First-principles data

## Ta7Mo [P4/mmm]
PET-OMat-S (machine-learned potential) results
G_VRH: 31.01 GPa
Hill Young's modulus EH: 88.24 GPa
elastic stiffness constant C11: 233.6 GPa
elastic stiffness constant C12: 172.1 GPa
elastic stiffness constant C13: 166.0 GPa
elastic stiffness constant C33: 235.4 GPa

## NbCu2Al [P63/mmc]
SevenNet-0 (machine-learned potential) results
G_VRH: 37.08 GPa
Hill Young's modulus EH: 103.0 GPa
elastic stiffness constant C11: 205.0 GPa
elastic stiffness constant C12: 149.8 GPa
elastic stiffness constant C13: 113.4 GPa
elastic stiffness constant C33: 220.2 GPa

## Hf2NbAu [P4/mmm]
PET-MAD-S 1.6 (machine-learned potential) results
G_VRH: 38.51 GPa
Hill Young's modulus EH: 104.9 GPa
elastic stiffness constant C11: 149.6 GPa
elastic stiffness constant C12: 134.6 GPa
elastic stiffness constant C13: 100.4 GPa
elastic stiffness constant C33: 171.3 GPa

## HfZrAg [P4/nmm]
MACE-MPA-0 (machine-learned potential) results
G_VRH: 31.24 GPa
Hill Young's modulus EH: 85.05 GPa
elastic stiffness constant C11: 153.0 GPa
elastic stiffness constant C12: 81.56 GPa
elastic stiffness constant C13: 100.5 GPa
elastic stiffness constant C33: 97.32 GPa

## Sc2ZnO4 [R3m]
rigid-ion Morse (force field) results
G_VRH: 55.18 GPa
Hill Young's modulus EH: 149.1 GPa
elastic stiffness constant C11: 276.8 GPa
elastic stiffness constant C12: 205.1 GPa
elastic stiffness constant C13: 91.08 GPa
elastic stiffness constant C33: 226.1 GPa

## AlAs [P42/mnm]
PET-OMAD-S (machine-learned potential) results
G_VRH: 16.89 GPa
Hill Young's modulus EH: 46.44 GPa
elastic stiffness constant C11: 68.25 GPa
elastic stiffness constant C12: 63.25 GPa
elastic stiffness constant C13: 42.80 GPa
elastic stiffness constant C33: 130.5 GPa
experiment: AlAs (F-43m): shear modulus 42.4 GPa, Young's modulus 116 GPa

## K3LuBrCl5 [P1]
PET-MAD-S 1.6 (machine-learned potential) results
G_VRH: 6.28 GPa
Hill Young's modulus EH: 16.46 GPa
Voigt-Reuss-Hill Poisson ratio ν_VRH: 0.311
longitudinal wave velocity of the polycrystalline aggregate: 2.861 km/s
vt (polycrystal): 1.498 km/s
Debye temperature derived from elastic moduli: 156.1 K

## Ba4N2HBr [R-3m]
PET-OMat-S (machine-learned potential) results
G_VRH: 17.05 GPa
Hill Young's modulus EH: 43.62 GPa
elastic stiffness constant C11: 61.79 GPa
elastic stiffness constant C12: 22.77 GPa
elastic stiffness constant C13: 19.20 GPa
elastic stiffness constant C33: 51.81 GPa

## Ir2Al2Ge [P-3m1]
MACE-MPA-0 (machine-learned potential) results
G_VRH: 70.94 GPa
Hill Young's modulus EH: 188.7 GPa
elastic stiffness constant C11: 277.3 GPa
elastic stiffness constant C12: 144.4 GPa
elastic stiffness constant C13: 145.0 GPa
elastic stiffness constant C33: 242.6 GPa

## InAl2PAs2 [I-4m2]
PET-MAD-S 1.6 (machine-learned potential) results
G_VRH: 37.05 GPa
Hill Young's modulus EH: 93.82 GPa
elastic stiffness constant C11: 123.2 GPa
elastic stiffness constant C12: 27.41 GPa
elastic stiffness constant C13: 50.13 GPa
elastic stiffness constant C33: 99.95 GPa

## Co6CuRuAl4 [I4mm]
PET-OMat-S (machine-learned potential) results
G_VRH: 70.07 GPa
Hill Young's modulus EH: 183.9 GPa
maximum zone-centre phonon frequency ω_max of the modelled cell: 372.0 cm^-1
Voigt-Reuss-Hill Poisson ratio ν_VRH: 0.312
longitudinal wave velocity of the polycrystalline aggregate: 5.965 km/s
vt (polycrystal): 3.119 km/s

## NaLi2TaO4 [C2/m]
SevenNet-l3i5 (machine-learned potential) results
G_VRH: 37.21 GPa
Hill Young's modulus EH: 89.65 GPa
maximum zone-centre phonon frequency ω_max of the modelled cell: 712.9 cm^-1
Voigt-Reuss-Hill Poisson ratio ν_VRH: 0.205
longitudinal wave velocity of the polycrystalline aggregate: 4.399 km/s
vt (polycrystal): 2.681 km/s

## TaMo7 [Cmmm]
PET-OMAD-S (machine-learned potential) results
G_VRH: 89.32 GPa
Hill Young's modulus EH: 239.4 GPa
Voigt-Reuss-Hill Poisson ratio ν_VRH: 0.340
longitudinal wave velocity of the polycrystalline aggregate: 5.697 km/s
vt (polycrystal): 2.804 km/s
Debye temperature derived from elastic moduli: 375.3 K

## CuHg2GaTe3S [Cm]
GGA-PBEsol results
G_VRH: 19.15 GPa
Hill Young's modulus EH: 51.18 GPa
maximum zone-centre phonon frequency ω_max of the modelled cell: 286.8 cm^-1
mixing enthalpy with respect to I-42m CuHg2GaTe4 and I-42m CuHg2GaS4: 17.72 meV atom⁻¹
Voigt-Reuss-Hill Poisson ratio ν_VRH: 0.336
longitudinal wave velocity of the polycrystalline aggregate: 3.322 km/s

## KH4WNS4 [I-4]
PET-MAD-S 1.6+D3(BJ) (machine-learned potential) results
G_VRH: 4.65 GPa
Hill Young's modulus EH: 12.52 GPa
elastic stiffness constant C11: 18.21 GPa
elastic stiffness constant C12: 12.30 GPa
elastic stiffness constant C13: 6.98 GPa
elastic stiffness constant C33: 35.35 GPa

## Nb2Pt [I4/mcm]
SevenNet-0 (machine-learned potential) results
G_VRH: 30.16 GPa
Hill Young's modulus EH: 86.37 GPa
elastic stiffness constant C11: 239.9 GPa
elastic stiffness constant C12: 187.5 GPa
elastic stiffness constant C13: 186.8 GPa
elastic stiffness constant C33: 329.4 GPa

## TiPd2Sn [I4/mmm]
PET-MAD-S 1.6 (machine-learned potential) results
G_VRH: 31.96 GPa
Hill Young's modulus EH: 88.91 GPa
elastic stiffness constant C11: 185.2 GPa
elastic stiffness constant C12: 89.14 GPa
elastic stiffness constant C13: 128.4 GPa
elastic stiffness constant C33: 161.5 GPa

## CaPbCdO2Cl2 [Cm]
MACE-MPA-0+D3(BJ) (machine-learned potential) results
G_VRH: 18.80 GPa
Hill Young's modulus EH: 49.47 GPa
Voigt-Reuss-Hill Poisson ratio ν_VRH: 0.316
longitudinal wave velocity of the polycrystalline aggregate: 3.648 km/s
vt (polycrystal): 1.892 km/s
Debye temperature derived from elastic moduli: 228.9 K

## K2NaOI [P4/mmm]
GGA-PBEsol results
G_VRH: 16.04 GPa
Hill Young's modulus EH: 39.32 GPa
elastic stiffness constant C11: 45.17 GPa
elastic stiffness constant C12: 7.24 GPa
elastic stiffness constant C13: 14.71 GPa

## ordered Cd0.5Zn0.5CuO2 [P-42m]
MACE-MPA-0 (machine-learned potential) results
G_VRH: 28.24 GPa
Hill Young's modulus EH: 76.84 GPa
maximum zone-centre phonon frequency ω_max of the modelled cell: 489.5 cm^-1
Voigt-Reuss-Hill Poisson ratio ν_VRH: 0.361
longitudinal wave velocity of the polycrystalline aggregate: 4.520 km/s
vt (polycrystal): 2.111 km/s

## Na2CsNbO4 [I-42m]
MACE-MPA-0 (machine-learned potential) results
G_VRH: 16.45 GPa
Hill Young's modulus EH: 42.59 GPa
elastic stiffness constant C11: 65.97 GPa
elastic stiffness constant C12: 25.00 GPa
elastic stiffness constant C13: 23.73 GPa
elastic stiffness constant C33: 42.04 GPa

## Rb2LiAgThO4 [Cm]
GGA-PBEsol results
G_VRH: 21.56 GPa
Hill Young's modulus EH: 56.64 GPa
maximum zone-centre phonon frequency ω_max of the modelled cell: 607.2 cm^-1
Voigt-Reuss-Hill Poisson ratio ν_VRH: 0.314
longitudinal wave velocity of the polycrystalline aggregate: 3.581 km/s
vt (polycrystal): 1.866 km/s

## SrPdCuZn [R3m]
PET-OMAD-S (machine-learned potential) results
G_VRH: 23.64 GPa
Hill Young's modulus EH: 61.85 GPa
elastic stiffness constant C11: 124.0 GPa
elastic stiffness constant C12: 56.17 GPa
elastic stiffness constant C13: 19.06 GPa
elastic stiffness constant C33: 75.51 GPa

## HfNi2P2 [P-3m1]
MACE-MPA-0 (machine-learned potential) results
G_VRH: 73.24 GPa
Hill Young's modulus EH: 190.2 GPa
elastic stiffness constant C11: 257.5 GPa
elastic stiffness constant C12: 104.3 GPa
elastic stiffness constant C13: 102.7 GPa
elastic stiffness constant C33: 281.8 GPa